Task: estimate the DFT-r2SCAN result for chromium on the zinc site in inverse spinel zinc orthostannate (P4₁22) (on the 4a site with 6 O neighbours at a mean 2.13 Å) (remark: this charge state isn't settled).
Answer: d_min(Cr–O), q = +2 1.89 Å, Cr off-site displacement, q = +2 0.05 Å, d_min(Cr–O), q = +1 1.99 Å and Cr off-site displacement, q = +1 0.10 Å

Task: estimate the HSE06 (partly with r2SCAN force constants) + T-matrix result for the lithium interstitial in cubic boron nitride (charge +1) (remark: not checked against measurements; the defect's scattering is probably a little low; a charged defect's resonance can depend on the cell's size).
Answer: lowest phonon resonance frequency (sharp or broad resonance) in the scattering phase shifts 24 THz

Q: What does RPBE ΔSCF on r2SCAN+rVV10 geometries give for a surface Cu atom (bonded to 9 Cu, and to Co of the adsorbate; level with the adsorbate-free surface's top heavy atom; one of 3 alike) beside the adsorbed product of the step Co(C5H5)(CO)* → Co(C5H5)* + CO* (earlier: CoCp(CO)2 dissociates at its bond to CO) on clean (111) surface of copper (coverage 1.14 per nm²) (remark: its lab check passed, but had no case like this; may be in another magnetic state; the product may have lower forms)?
A: The Cu 2p3/2 BE (vs. E_F, one-point calibration to experiment) is 932.62 eV and the Cu 2p3/2 CLS relative to the substrate component is -0.19 eV.

Task: estimate the DD-PBE0 on HSE06 geometries result for beryllium on the aluminum site in alpha-aluminum oxide (R3̄c) (charge 0, spin 1/2, about C1 symmetry, nucleus: Al with 6 O at 1.85 to 1.96 Å, 1.9 Å from the atom with the most spin).
Answer: ²⁷Al quadrupolar coupling constant -2.62 MHz and integrated spin magnetization in the atom's Voronoi volume -0.005 electrons

Task: estimate the PBEsol on r2SCAN geometries result for Cu-site Re in amorphous Cu₅₀Zr₅₀ (mean over sites) (remark: the same calculation in r2SCAN missed its lab check; a learned potential made the glass; some hops end in hardly any well; only 1 site gave a value; sites were chosen for an easy hop of the host's atom).
Answer: Q − Q_self for the vacancy hop, with Cu as the self-diffusing atom (barrier difference less binding) -0.19 eV

Q: What does PBEsol ΔSCF on r2SCAN+rVV10 geometries give for a Sn atom (in C6H18N3Sn; bonded to 3 N, and to 3 O of the surface) of the adsorbed product of the step O-H* + Sn(NMe2)4 → O-Sn(NMe2)3* + HNMe2 on hydroxylated m-HfO₂(1̄11) with 2.3 terminal OH, 2.3 bridging OH and 2.3 H₂O per nm² (coverage 0.76 per nm²) (remark: its lab check passed, but had no case like this; its calibration, in a metal, may not carry over; the product may have lower forms)?
A: The E_B(Sn 3d5/2) (adsorbate-free surface E_vac = 0, calibrated to one experimental line) is 490.83 eV.

Q: What does rev-vdW-DF2//r2SCAN+rVV10 give for the reaction NH3(g) + C2H5* → NH2* + C2H6(g) (exchange with a surface group; the molecule's H atom bonds to the surface group's C atom, and the rest of the molecule stays on the surface) at a surface Ga atom on H-passivated GaN(0001), except at the reaction site (H on three top atoms in four, a neighbouring Ga bears H, 1.05 nm² cell) (remark: not checked against measurements; the barrier may be largely the molecule's release from another site)?
A: The forward reaction barrier from the adsorbed state is 1.48 eV, the E_TS − E(separated reactants) is -0.24 eV and the energy barrier of the reverse surface reaction, from adsorbed products is 0.35 eV.

Q: What does transition-state theory on HSE06-D3(BJ)//r2SCAN+rVV10 give for the etch step (*O)3SiF + ClF3(g) → (*O)2SiF2 + *OClF2 (ClF3 breaking the Si-O back bond) on amorphous SiO₂ slab carrying 4.1 F atoms per nm² of surface (at the Si that starts bonded to F at 1.56, O at 1.61, O at 1.62 and O at 1.64 Å, whose 1.64 Å bond breaks, 1.45 nm² cell) (remark: r2SCAN+rVV10 missed its lab check on barriers; a lower path may exist; one patch of a glass that a learned potential made; one site of one small amorphous model; the surface is metastable, as it has a lower form)?
A: The log10 of the reaction rate per free site in s⁻¹ from the gas phase at 1 Torr and 25 °C is -11.0, the log10 of the reaction rate per free site in s⁻¹ from the gas phase at 1 Torr and 250 °C is -6.1, the log10 of the reaction rate per free site in s⁻¹ from the gas phase at 1 Torr and 600 °C is -3.2, the log10 of the forward rate constant (s⁻¹) at 25 °C, starting from the adsorbed reactant is -5.3, the log10 of the forward rate constant (s⁻¹) at 250 °C, starting from the adsorbed reactant is 1.9 and the log10 of the forward rate constant (s⁻¹) at 600 °C, starting from the adsorbed reactant is 5.8.